formula  space group  case  theory  remark  result
La₅FeAg₂  -  (010)-cut slab, with a thickness of about 12 Å, orientation given in the ordered crystal's own axes  DFT-r2SCAN  -  density of states within about 0.2 eV of the Fermi energy 0.899 states/eV per atom
Cr5Rh  P4/mmm  (110) surface, 8.0 Å film  DFT-r2SCAN  doubtful: the cells may be in different spin or electronic states, so their differences needn't come from the stated change  density of states within about 0.2 eV of the Fermi energy 0.892 states/eV per atom; near-EF spin polarization 57.38 %; maximum site-projected spin moment 3.775 μB
monoclinic Ca₃Zn₂Ge₄  C2/m  -  HISS  -  density of states within about 0.2 eV of the Fermi energy 0.136 states/eV per atom
orthorhombic CuPSe  Pnma  (001)-oriented surface, 8.0-Å-thick slab  HISS  -  density of states within about 0.2 eV of the Fermi energy 0.471 states/eV per atom